First-principles data

crystal; space group; case; method; d_min(Pd–Pd) [angstrom]; d_min(Pd–Cu) [angstrom]; d_min(Cu–Cu) [angstrom]
Cu; Fm-3m; random distribution of Pd on the Cu sublattice, 5.8 defects per 100 lattice sites; PBEsol; 2.64; 2.51; 2.46